(10-10) surface of β-Si3N4 terminated by NH2 (4.5 nm⁻²) and NH (4.5 nm⁻²), etch step (*N)3Si(NH2) + HCl(g) → (*N)2SiCl(NH2) + *NH (HCl breaking the Si-N back bond), 1.32 nm² cell by r²SCAN+rVV10 (remark: the saddle covers only a later part of the step; charges from the smooth valence density) => Bader charge of the reacting N atom at the transition state -2.01 e, Bader charge of the reacting Si atom at the transition state 2.94 e, Bader charge of the reacting Cl atom at the transition state -0.73 e, Bader charge of the reacting H atom at the transition state 0.48 e